Computed values

At the HSE06 level, Zn4Mg2Se4TeS [Cm] shows a theoretical band gap of 1.84 eV. According to HSE06, VZn2Al [P4/mmm] (keeping the NbZn2Al lattice) (remark: without LO-TO splitting) has a maximum zone-center phonon frequency (no LO-TO splitting) of 278 1/cm. According to r2SCAN, Ba2AuP [Fm-3m] has an elastic tensor component C44 of 18.61 GPa, a polycrystalline Poisson's ratio ν (Hill average) of 0.262, a polycrystalline longitudinal sound velocity of 3.264 km/s, a shear sound speed (polycrystalline) of 1.853 km/s and a Debye temperature (elastic) of 196.2 K. At the HSE06+D3(BJ) level, KSnFI2 [P21/m] (remark: without LO-TO splitting) shows a maximum zone-center phonon frequency (no LO-TO splitting) of 409 1/cm.